Computed values

With PBEsol, we obtain for the (001) surface of LiAlH4 in I41/a (13.0 Å film) a surface energy of 0.24 J/m2. With PBEsol, we obtain for V_Ag (q = 0) (site 2 of 4) in Au4Ag7Sb in C2/m (36-atom simulation cell) a density of states within about 0.4 eV of the Fermi level of 0.264 states/eV per atom. With LDA, we obtain for a neutral Ge vacancy (site 2 of 2) in LaGe2NbO8 in I-4 (60-atom cell) a net spin moment of the cell of 1.903 μB and a largest spin moment on one atom of 0.355 μB. With PBEsol, we obtain for In_Sr (q = 0) (17-fold site) in Sr3Ag2In9 in C2/m (28-site supercell, all Δμ = 0 relative to the elemental phases) a defect formation energy of 2.11 eV. Calculations on Mn2Au10AlIn in I4/mmm with PBEsol (remark: doubtful) yield a mean distance to the nearest neighbour of 2.738 Å and a lattice constant a of 5.718 Å. With r2SCAN+rVV10, we obtain for a (0001) slab of NbNi3 in P6_3/mmc (6.4 Å thick) a surface energy of 2.62 J/m2. Calculations on Rb2GeClBr3 in Immm with rSCAN yield a mean electron mass of 0.18 m_e. Calculations on a (110) slab of L21 Ni2CuSb (4.2 Å thick) with HSE06 yield a work function of 4.51 eV. Calculations on a (010) slab of TaNbNi2Al4 in Cm (9.4 Å thick) with r2SCAN yield a work function of 4.29 eV. With PBEsol, we obtain for Ba2RuO2Se2 in C2/m an energy of formation of -1.69 eV/atom. Calculations on the (101) surface of Zn2SiO4 in I-42m (8.1 Å film) with LDA (remark: doubtful: it includes the strain energy of another functional's geometry) yield a surface energy of 0.79 J/m2. Calculations on a sheet of TiCl2 in C2/m (1 layer) with HSE06+D3 yield an ionization energy of 5.21 eV. With r2SCAN, we obtain for V_Sn (q = 0) (next to 6 Te) in Pb4Sn2S3Te3 in P3m1 (48-site supercell, all Δμ = 0 relative to the elemental phases) (remark: doubtful) a defect formation energy of 0.87 eV. Calculations on Sr2ZnNP in P2_1/m with LDA yield a calculated band gap of 0.72 eV. Calculations on V_O (q = 0) (next to 2 Al and 1 Fe) in FeAlO4 in I4_1md (36-atom simulation cell) with r2SCAN (remark: not the ground state) yield a net spin moment of the cell of 18 μB and a largest spin moment on one atom of 2.968 μB. Calculations on the (001) surface of LiScSi2O6 in C2/c (7.5 Å film) with MS-PBEl yield an electron affinity of 3.01 eV.